Simulation summary

* K2Cr4O13 (No. 7): r2SCAN bulk modulus 16 GPa